Calculations on Chevrel phase LuMo$_{6}$S$_{8}$ with DFT-r2SCAN yield a net magnetic moment of 0.00 μB/atom.
With DFT-PBEsol, we obtain for orthorhombic Ni1 O1 Zr3 (#63) a rise of pressure for each kelvin at fixed volume and 300 K by PBEsol of 3.97 MPa/K and an absolute value of the change of pressure for each kelvin at fixed volume and 300 K by PBEsol of 3.97 MPa/K.
Calculations on tetragonal Be2 K1 P2 (#139) with DFT-r2SCAN yield a net magnetic moment of 0.00 μB/atom.
Calculations on Ca2ScNbO6 (R3) with DFT-r2SCAN yield a calculated band gap of 4.09 eV.
With DFT-HSE06, we obtain for tetragonal As2 Mg2 Sr1 (#139) a calculated band gap of 1.03 eV.
With DFT-r2SCAN, we obtain for monoclinic As1 S1 Y1 (#12) a net magnetic moment of 0.00 μB/atom.
Calculations on montroydite (mercury monoxide) (#62) with r2SCAN+D4 (remark: without LO-TO splitting) yield a highest zone-center phonon frequency of 594 cm-1.
With DFT-PBEsol, we obtain for hexagonal barium diazide (#176) (wavelength: 800, thickness: 10) a least plasma energy over polarisations of 0.84 eV, a ratio of the second-greatest to the greatest of the three principal plasma energies of 0.46, a width of the clear window above the lowest plasmon of 0.04 eV, a reflectance at 800 nm of 24 %, a plasmonic quality −ε1/ε2 at 800 nm of 0.00 and a lightness L* of 89.